First-principles data

## UAl2 [Fd-3m], +0.8% uniaxial strain along [001]
PET-OMat-S (machine-learned potential) results
energy difference ΔE with respect to the unstrained lattice: 0.709 meV atom⁻¹
uniaxial stress (tension positive): 1.468 GPa